DFT results

We ran GFN1-xTB (tight binding) on monoclinic ordered ZrMo0.5W0.5Se4 (No. 6) (1/1 superlattice) (remark: doubtful: it relaxed to a cell whose proportions differ from the given one's by over 8%) and found that its electronic DOS in a window of about ±0.4 eV centered on the Fermi energy is 0.641 states/eV per atom. When rhombohedral ZrTl3Cd3 (No. 166) (1/1 superlattice) is calculated with HSE, the electronic DOS in a window of about ±0.4 eV centered on the Fermi energy is 0.283 states/eV per atom.